First-principles data

crystal & symmetry & system & functional & remark & result \\
\hline
SnNb3Se6Te2 & P3m1 & pressurized to 4.5 GPa & LAK & - & N(E) within ~0.4 eV of EF 0.535 states/eV per atom \\
V2WMn2 & R-3m & - & DFT (r2SCAN) & doubtful: a missing or small moment may come from starting with too little spin, or none & volume per atom 12.6 Å^3/atom \\
K2O & - & sheet & DFT (r2SCAN) & - & ionization potential (IP) 1.66 eV \\
C10H6N2O4 & P-1 & pressurized to 1.5 GPa & r2SCAN+D3(BJ) & - & maximum first-shell N–neighbour separation r_max 1.230 Å; dilatation ΔV/V -9.120 % \\
ordered Hf0.5Zr0.5OSe & Pmm2 & - & HSE06@PBE & - & theoretical lowest direct bandgap 1.840 eV \\
Fe2ZrGa2 & I4/mmm & - & DFT (PBEsol) & - & enthalpy of formation -0.28 eV/atom \\
CdBeSSe & R3m & - & hybrid DFT (HSE06) & - & volume per atom 21.1 Å^3/atom \\
ZrNbSe3Te & Pm & (001) biaxial strain, ε = -1.5% & r2SCAN+rVV10 & - & N(E) within ~0.4 eV of EF 0.468 states/eV per atom; strain energy 4.852 meV per atom; average in-plane stress (tensile positive) -2.193 GPa \\
Cs3InF6 & Fm-3m & - & DFT (PBEsol) & - & theoretical lowest direct bandgap 5.578 eV \\
Sb2Te3 & P-3m1 & - & PBEsol+D3 & - & theoretical lowest direct bandgap 0.256 eV \\
Li10SiP2Se12 & P42mc & -1% uniaxial strain along [100] & hybrid DFT (HSE06) & - & electron effective mass 0.46 m0 \\
CoNiPt2 & P-1 & - & hybrid DFT (HSE06) & - & magnetic moment 0.98 μB/atom \\